Relaxed structures from a DFT study of O on Sb's site at the Al core of the 90° Shockley partial in AlSb (F-43m)

They can include metastable forms and reference structures, such as a clean host or a free molecule. Learned potentials proposed many of the starting structures, and made any amorphous part.

The defect in the dipole's cell (Al288OSb287, charge +3), relaxed in r2SCAN:
576
Lattice="21.3824 -21.4636 0.0156 23.9224 21.4636 -0.0279 0 0 17.4789" pbc="T T T"
Sb 22.255 -18.334 0.015
Al 24.752 -17.426 0.023
Sb 24.638 -14.753 0.013
Sb 17.07 -14.734 0.02
Al 19.601 -13.844 0.018
Al 27.131 -13.832 0.021
Sb 11.956 -11.154 0.04
Sb 19.564 -11.163 0.017
Sb 27.099 -11.168 0.011
Al 22.092 -10.277 0.01
Al 14.479 -10.204 0.039
Sb 22.128 -7.597 0.011
Sb 29.629 -7.632 0.004
Al 32.137 -6.758 0.024
Al 9.373 -6.68 0.029
Al 17.083 -6.684 0.02
Al 24.654 -6.703 0.006
Sb 32.195 -4.08 0.023
Sb 9.283 -4.002 0.039
Sb 17.223 -4.007 0.006
Sb 24.775 -4.021 0.004
Al 4.195 -3.123 0.029
Al 19.78 -3.116 0.013
Al 27.305 -3.123 -0.004
Al 1.241 0.46 0.014
Al 8.575 0.452 0.021
Al 22.602 0.464 0.019
Al 15.175 0.764 0.048
Sb 23 3.122 0.008
Sb 38.59 3.093 0.016
Al 25.548 4.035 0.004
Al 41.114 4.048 -0.006
Al 18.197 4.14 -0.003
Sb 25.681 6.711 0.006
Sb 33.325 6.66 0.042
Sb 18.228 6.78 0.006
Al 13.235 7.603 -0.011
Al 20.73 7.642 0
Al 28.221 7.599 0.011
Al 35.869 7.591 0.012
Sb 13.224 10.25 -0.008
Sb 20.742 10.303 0.008
Sb 28.266 10.282 0.008
Al 15.727 11.124 0.033
Al 23.246 11.199 0.001
Al 30.8 11.174 0.022
Sb 23.201 13.875 -0.002
Sb 30.774 13.862 0.008
Al 18.192 14.676 -0.006
Al 25.714 14.765 -0.002
Sb 25.598 17.444 -0.012
Al 20.555 18.319 -0.015
Sb 14.504 -7.48 0.05
Sb 3.803 -0.453 0.076
Sb 20.033 -0.445 0.068
Al 33.299 3.952 0.092
Sb 15.699 13.782 0.077
Al 34.717 -3.28 0.217
Al 12.672 1.214 0.219
Sb 35.247 -0.667 0.737
Sb 37.895 -0.663 1.932
Al 15.939 -3.051 2.138
Sb 31.328 -0.503 2.126
Al 26.447 0.464 2.108
Sb 11.961 3.044 2.077
Al 9.487 7.608 2.138
Sb 18.493 -18.315 2.197
Al 21.007 -17.414 2.202
Sb 28.383 -14.76 2.185
Sb 20.876 -14.742 2.198
Al 15.751 -13.876 2.203
Al 23.387 -13.85 2.195
Sb 15.748 -11.167 2.202
Sb 23.347 -11.176 2.192
Sb 30.84 -11.203 2.177
Al 33.353 -10.361 2.185
Al 18.292 -10.275 2.204
Al 25.857 -10.28 2.193
Al 10.699 -10.208 2.229
Sb 33.341 -7.715 2.189
Sb 18.334 -7.584 2.209
Sb 25.884 -7.608 2.189
Sb 10.709 -7.476 2.226
Al 20.879 -6.703 2.197
Al 28.399 -6.733 2.184
Al 13.219 -6.465 2.218
Sb 28.492 -4.054 2.181
Sb 5.523 -3.994 2.222
Sb 21.005 -4.021 2.202
Sb 13.281 -3.663 2.169
Al 38.262 -3.305 2.192
Al 31.002 -3.181 2.201
Al 23.55 -3.117 2.187
Sb 23.875 -0.448 2.166
Al 5.097 0.465 2.248
Al 42.809 0.483 2.154
Sb 4.625 3.118 2.186
Sb 19.247 3.112 2.203
Sb 26.825 3.128 2.173
Al 37.182 3.901 2.198
Al 7.101 4.038 2.169
Al 21.778 4.02 2.198
Al 29.409 4.003 2.183
Al 14.384 4.109 2.163
Sb 37.133 6.623 2.186
Sb 21.915 6.696 2.19
Sb 29.505 6.695 2.189
Sb 14.457 6.754 2.187
Al 16.965 7.602 2.195
Al 24.434 7.611 2.191
Al 32.062 7.575 2.236
Sb 16.977 10.257 2.212
Sb 24.486 10.292 2.19
Sb 32.098 10.291 2.21
Al 19.475 11.16 2.194
Al 27.009 11.194 2.192
Sb 19.436 13.829 2.194
Sb 26.991 13.879 2.187
Al 21.929 14.744 2.184
Al 29.517 14.787 2.199
Sb 21.81 17.42 2.172
Al 24.302 18.331 2.17
Sb 23.958 21.007 2.172
Al 35.835 -6.859 2.303
Al 8.06 -3.057 2.28
Sb 16.118 -0.395 2.286
Al 18.756 0.47 2.25
Sb 34.531 3.039 2.326
Sb 35.796 -4.207 2.43
Sb 7.7 -0.393 2.366
Al 33.779 0.458 2.656
Al 38.907 0.462 4.234
Sb 27.568 -0.461 4.33
Sb 41.498 -0.456 4.274
Al 30.078 0.46 4.256
Sb 15.426 2.938 4.326
Al 41.109 4.04 4.346
Al 10.769 4.067 4.296
Sb 10.754 6.723 4.298
Al 20.553 18.338 4.348
Sb 22.269 -18.331 4.384
Al 24.766 -17.426 4.382
Sb 24.636 -14.759 4.378
Sb 17.067 -14.744 4.381
Al 19.598 -13.854 4.381
Al 27.137 -13.872 4.37
Sb 11.96 -11.173 4.397
Sb 19.568 -11.174 4.38
Sb 27.085 -11.207 4.372
Al 22.094 -10.285 4.377
Al 29.59 -10.342 4.363
Al 14.481 -10.215 4.373
Sb 29.581 -7.688 4.369
Sb 22.132 -7.607 4.375
Sb 14.51 -7.49 4.355
Al 32.098 -6.898 4.375
Al 24.653 -6.707 4.372
Al 17.075 -6.642 4.382
Al 9.504 -6.44 4.408
Sb 32.089 -4.263 4.363
Sb 39.489 -4.1 4.406
Sb 24.774 -4.031 4.366
Sb 17.15 -3.948 4.382
Sb 9.637 -3.653 4.42
Al 4.168 -3.137 4.389
Al 19.741 -3.113 4.377
Al 27.298 -3.136 4.363
Sb 3.819 -0.462 4.389
Sb 20.038 -0.442 4.399
Al 1.279 0.468 4.363
Al 22.634 0.462 4.361
Sb 8.319 3.134 4.356
Sb 23.021 3.122 4.369
Sb 30.657 3.093 4.393
Sb 38.566 3.121 4.363
Al 17.948 3.941 4.362
Al 25.569 4.037 4.359
Sb 18.132 6.63 4.375
Sb 33.32 6.646 4.446
Sb 25.704 6.721 4.366
Al 13.231 7.641 4.356
Al 20.647 7.558 4.368
Al 28.245 7.628 4.368
Al 35.87 7.571 4.378
Sb 20.704 10.236 4.371
Sb 13.214 10.285 4.371
Sb 28.309 10.326 4.37
Al 15.734 11.109 4.402
Al 23.211 11.162 4.372
Al 30.849 11.259 4.383
Sb 15.717 13.756 4.447
Sb 23.183 13.843 4.368
Sb 30.884 13.984 4.374
Al 18.191 14.694 4.387
Al 25.694 14.747 4.366
Sb 25.579 17.425 4.355
Al 12.407 -2.447 4.456
Al 14.646 0.201 4.499
Al 9.057 0.538 4.548
Al 33.285 3.937 4.511
Al 34.508 -3.305 4.607
O 12.924 -0.61 4.701
Sb 33.995 -0.682 5.144
Al 11.548 0.355 5.554
Sb 31.335 -0.676 6.308
Sb 11.976 2.978 6.389
Sb 30.847 -11.211 6.543
Al 13.248 -6.571 6.537
Sb 21.012 -4.023 6.547
Al 30.954 -3.309 6.537
Al 8.035 -3.059 6.54
Al 23.557 -3.12 6.549
Sb 23.868 -0.451 6.539
Sb 37.898 -0.509 6.469
Al 26.413 0.478 6.529
Al 42.779 0.47 6.463
Sb 4.633 3.133 6.548
Sb 19.224 3.106 6.54
Al 21.766 4.016 6.54
Al 7.114 4.055 6.537
Al 14.389 4.056 6.475
Sb 14.437 6.71 6.528
Sb 21.909 6.691 6.55
Al 9.504 7.593 6.493
Al 24.434 7.602 6.547
Sb 26.987 13.868 6.547
Al 21.928 14.747 6.549
Al 29.512 14.774 6.547
Sb 21.812 17.427 6.535
Al 24.305 18.34 6.536
Sb 23.962 21.017 6.503
Sb 18.471 -18.325 6.561
Al 20.994 -17.426 6.565
Sb 20.865 -14.752 6.568
Sb 28.388 -14.748 6.555
Al 23.38 -13.863 6.564
Al 15.794 -13.829 6.565
Sb 23.337 -11.189 6.564
Sb 15.767 -11.136 6.552
Al 18.307 -10.262 6.559
Al 25.848 -10.298 6.553
Al 33.348 -10.336 6.573
Al 10.697 -10.226 6.578
Sb 33.337 -7.687 6.585
Sb 18.345 -7.578 6.552
Sb 25.866 -7.63 6.558
Sb 10.713 -7.501 6.575
Al 35.842 -6.851 6.64
Al 28.382 -6.776 6.559
Al 20.888 -6.701 6.557
Sb 28.443 -4.109 6.556
Sb 5.508 -4.009 6.56
Sb 13.34 -3.834 6.579
Al 38.222 -3.191 6.567
Al 15.95 -3.087 6.642
Sb 7.563 -0.411 6.58
Al 5.016 0.474 6.57
Al 18.751 0.464 6.566
Sb 26.804 3.138 6.55
Al 29.372 4.033 6.55
Al 37.278 4.023 6.583
Sb 29.49 6.716 6.56
Sb 37.191 6.71 6.56
Al 16.945 7.578 6.555
Al 32.042 7.602 6.6
Sb 16.969 10.237 6.583
Sb 24.484 10.283 6.552
Sb 32.089 10.305 6.572
Al 19.472 11.134 6.556
Al 27.009 11.184 6.552
Sb 19.445 13.8 6.556
Sb 35.807 -4.198 6.719
Sb 16.097 -0.409 6.676
Sb 34.739 3.09 6.7
Al 35.466 0.502 7.021
Sb 11.326 -0.45 8.252
Sb 27.735 -0.458 8.647
Al 30.335 0.455 8.608
Al 39.149 0.451 8.602
Al 10.793 4.019 8.589
Sb 22.27 -18.332 8.747
Al 24.77 -17.427 8.747
Sb 24.645 -14.754 8.746
Al 27.137 -13.831 8.725
Sb 27.101 -11.168 8.737
Al 22.09 -10.278 8.747
Al 29.619 -10.312 8.732
Al 14.491 -10.246 8.739
Sb 22.127 -7.598 8.747
Sb 29.63 -7.64 8.744
Sb 14.53 -7.541 8.71
Al 24.653 -6.704 8.743
Sb 39.48 -4.128 8.725
Sb 24.776 -4.023 8.737
Al 11.848 -3.065 8.703
Al 19.797 -3.131 8.746
Al 27.305 -3.122 8.733
Sb 20.077 -0.461 8.7
Sb 41.658 -0.464 8.682
Al 1.267 0.463 8.734
Al 22.632 0.461 8.706
Sb 8.323 3.131 8.725
Sb 23.002 3.122 8.726
Sb 30.689 3.113 8.707
Sb 15.579 3.266 8.721
Al 25.551 4.037 8.731
Al 41.112 4.049 8.731
Al 18.105 4.069 8.737
Sb 10.746 6.683 8.658
Sb 18.19 6.724 8.743
Sb 25.683 6.713 8.737
Al 13.227 7.6 8.712
Al 20.698 7.611 8.738
Al 28.223 7.602 8.746
Al 35.868 7.583 8.745
Sb 13.219 10.247 8.726
Sb 20.728 10.279 8.745
Sb 28.27 10.287 8.743
Al 23.234 11.187 8.736
Sb 23.198 13.866 8.733
Sb 30.786 13.873 8.743
Al 18.189 14.673 8.731
Al 25.711 14.764 8.731
Sb 25.602 17.444 8.72
Al 20.552 18.317 8.722
Sb 17.068 -14.734 8.755
Al 19.599 -13.844 8.752
Sb 11.956 -11.165 8.767
Sb 19.562 -11.163 8.75
Al 32.136 -6.759 8.762
Al 9.389 -6.665 8.769
Al 17.096 -6.708 8.75
Sb 32.193 -4.082 8.763
Sb 9.307 -3.977 8.76
Sb 17.244 -4.032 8.768
Al 4.199 -3.118 8.75
Sb 3.84 -0.445 8.772
Al 8.774 0.483 8.763
Sb 38.588 3.093 8.754
Al 33.298 3.949 8.828
Sb 33.324 6.655 8.776
Al 15.724 11.118 8.767
Al 30.804 11.181 8.76
Sb 15.696 13.777 8.814
Al 34.714 -3.28 8.956
Al 15.126 0.666 8.951
Sb 35.242 -0.667 9.477
Al 12.671 0.661 10.281
Sb 37.891 -0.662 10.672
Sb 13.323 -3.937 10.826
Al 26.45 0.462 10.835
Sb 11.942 3.17 10.832
Sb 18.493 -18.31 10.933
Al 21.009 -17.411 10.93
Sb 20.875 -14.739 10.933
Sb 28.376 -14.717 10.906
Al 15.749 -13.878 10.94
Al 23.388 -13.848 10.927
Sb 15.744 -11.171 10.935
Sb 23.345 -11.174 10.93
Sb 30.851 -11.23 10.908
Al 33.354 -10.361 10.92
Al 18.291 -10.287 10.942
Al 25.857 -10.282 10.925
Sb 33.34 -7.716 10.927
Sb 18.335 -7.598 10.948
Sb 25.882 -7.609 10.927
Al 20.879 -6.708 10.934
Al 28.398 -6.734 10.922
Al 13.258 -6.64 10.889
Sb 28.489 -4.054 10.92
Sb 5.504 -3.998 10.95
Sb 21.017 -4.026 10.94
Al 38.26 -3.305 10.931
Al 30.999 -3.182 10.941
Al 15.947 -3.112 10.913
Al 23.559 -3.119 10.923
Sb 31.319 -0.503 10.868
Sb 23.881 -0.448 10.879
Al 5.113 0.466 10.947
Al 18.977 0.468 10.922
Al 42.806 0.486 10.881
Sb 4.628 3.118 10.919
Sb 19.28 3.127 10.922
Sb 26.824 3.125 10.903
Al 37.179 3.899 10.936
Al 21.803 4.033 10.919
Al 29.407 3.997 10.917
Al 7.082 4.099 10.878
Al 14.392 4.163 10.909
Sb 37.13 6.62 10.923
Sb 21.925 6.705 10.923
Sb 29.5 6.687 10.924
Sb 14.454 6.796 10.924
Al 9.508 7.572 10.856
Al 16.973 7.613 10.932
Al 24.442 7.616 10.924
Sb 16.979 10.265 10.948
Sb 24.487 10.295 10.925
Sb 32.088 10.268 10.944
Al 19.479 11.164 10.93
Al 27.009 11.193 10.926
Sb 19.437 13.832 10.93
Sb 26.987 13.877 10.921
Al 21.931 14.745 10.919
Al 29.512 14.78 10.929
Sb 21.812 17.421 10.906
Al 24.303 18.334 10.9
Sb 23.955 21.009 10.882
Al 10.691 -10.246 10.96
Sb 10.704 -7.531 10.953
Al 35.835 -6.859 11.04
Al 8.034 -3.068 10.977
Sb 16.441 -0.461 10.97
Al 32.056 7.559 10.972
Sb 7.728 -0.388 11.056
Sb 34.528 3.037 11.065
Sb 35.795 -4.208 11.17
Al 33.772 0.457 11.397
Sb 12.785 -0.458 12.737
Sb 41.505 -0.453 13.008
Al 30.065 0.458 12.999
Al 38.91 0.463 12.972
Sb 22.26 -18.329 13.115
Al 24.757 -17.421 13.113
Sb 24.632 -14.755 13.113
Sb 17.062 -14.734 13.127
Al 19.598 -13.854 13.12
Al 27.13 -13.859 13.107
Sb 11.958 -11.188 13.138
Sb 19.564 -11.174 13.124
Sb 27.083 -11.198 13.11
Al 22.091 -10.283 13.118
Al 29.595 -10.35 13.092
Al 14.485 -10.24 13.123
Sb 29.582 -7.693 13.103
Sb 22.126 -7.604 13.12
Sb 14.509 -7.53 13.11
Al 32.098 -6.899 13.114
Al 17.073 -6.675 13.127
Al 24.651 -6.708 13.113
Al 9.449 -6.568 13.142
Sb 32.088 -4.263 13.103
Sb 39.491 -4.097 13.144
Sb 17.176 -3.983 13.133
Sb 24.772 -4.029 13.11
Sb 9.469 -3.83 13.146
Al 4.157 -3.137 13.121
Al 12.134 -3.061 13.055
Al 19.764 -3.117 13.117
Al 27.295 -3.134 13.104
Sb 3.789 -0.465 13.074
Sb 20.128 -0.452 13.138
Sb 27.549 -0.457 13.074
Al 1.257 0.469 13.075
Al 22.692 0.46 13.098
Sb 15.566 3.14 13.063
Sb 23.037 3.125 13.097
Sb 30.649 3.089 13.133
Sb 38.566 3.123 13.102
Sb 8.232 3.261 13.109
Al 18.076 4.032 13.107
Al 25.578 4.035 13.093
Al 41.108 4.047 13.085
Al 10.743 4.075 13.077
Sb 10.745 6.731 13.061
Sb 18.178 6.697 13.115
Sb 25.703 6.716 13.102
Al 20.689 7.594 13.109
Al 28.24 7.613 13.105
Al 35.867 7.562 13.119
Al 13.225 7.653 13.106
Sb 13.212 10.294 13.112
Sb 20.72 10.264 13.11
Sb 28.292 10.304 13.107
Al 15.736 11.113 13.141
Al 23.226 11.176 13.11
Al 30.828 11.214 13.121
Sb 23.186 13.853 13.105
Sb 30.837 13.923 13.11
Al 18.193 14.697 13.125
Al 25.696 14.749 13.103
Sb 25.571 17.426 13.091
Al 20.557 18.341 13.085
Al 15.265 0.475 13.152
Sb 33.316 6.638 13.185
Sb 15.718 13.76 13.185
Al 34.506 -3.304 13.347
Al 8.723 0.668 13.334
Al 33.28 3.931 13.251
Sb 33.992 -0.681 13.885
Al 11.082 0.609 14.448
Sb 31.33 -0.676 15.048
Sb 37.903 -0.507 15.209
Al 42.783 0.471 15.201
Al 9.487 7.613 15.246
Sb 23.969 21.021 15.239
Sb 18.469 -18.324 15.3
Al 20.992 -17.426 15.305
Sb 20.864 -14.751 15.309
Sb 28.364 -14.711 15.313
Al 23.38 -13.863 15.305
Al 15.791 -13.817 15.319
Sb 23.337 -11.188 15.304
Sb 30.842 -11.195 15.285
Sb 15.757 -11.118 15.323
Al 18.305 -10.263 15.308
Al 25.849 -10.3 15.299
Al 33.349 -10.333 15.319
Al 10.693 -10.245 15.321
Sb 33.339 -7.684 15.326
Sb 18.339 -7.58 15.308
Sb 25.866 -7.63 15.3
Sb 10.708 -7.53 15.323
Al 28.382 -6.776 15.294
Al 20.882 -6.697 15.305
Al 13.256 -6.609 15.313
Sb 28.442 -4.108 15.295
Sb 5.47 -4.031 15.304
Sb 21.012 -4.016 15.301
Sb 13.322 -3.898 15.322
Al 30.954 -3.309 15.277
Al 38.226 -3.189 15.306
Al 7.987 -3.085 15.313
Al 15.938 -3.067 15.338
Al 23.557 -3.116 15.296
Sb 7.356 -0.459 15.336
Sb 23.852 -0.444 15.318
Al 4.868 0.466 15.304
Al 18.889 0.464 15.327
Al 26.401 0.478 15.286
Sb 4.592 3.135 15.293
Sb 11.972 3.082 15.277
Sb 19.29 3.121 15.286
Sb 26.796 3.138 15.296
Al 21.811 4.026 15.281
Al 29.366 4.028 15.293
Al 37.279 4.025 15.324
Al 7.056 4.104 15.32
Al 14.446 4.087 15.262
Sb 14.448 6.738 15.272
Sb 21.93 6.703 15.291
Sb 29.485 6.71 15.302
Sb 37.19 6.713 15.305
Al 16.96 7.6 15.3
Al 24.448 7.606 15.288
Al 32.038 7.592 15.342
Sb 16.976 10.256 15.324
Sb 24.486 10.285 15.293
Sb 32.083 10.291 15.314
Al 19.481 11.146 15.297
Al 27.008 11.177 15.293
Sb 19.449 13.81 15.296
Sb 26.974 13.86 15.288
Al 21.934 14.753 15.289
Al 29.498 14.751 15.29
Sb 21.815 17.433 15.275
Al 24.309 18.342 15.278
Al 35.845 -6.849 15.38
Sb 16.317 -0.401 15.407
Sb 34.739 3.092 15.441
Sb 35.81 -4.196 15.457
Al 35.468 0.503 15.76
Sb 10.97 -0.563 16.889
Al 39.156 0.451 17.343
Al 11.809 -3.059 17.411
Sb 27.733 -0.457 17.396
Sb 41.667 -0.462 17.425
Al 30.334 0.457 17.351
Al 10.75 4.108 17.439
Sb 10.73 6.75 17.427
Al 29.612 -10.301 17.475
Sb 39.483 -4.125 17.465
Sb 8.307 3.127 17.454
Sb 30.688 3.115 17.451
Sb 15.711 3.345 17.469
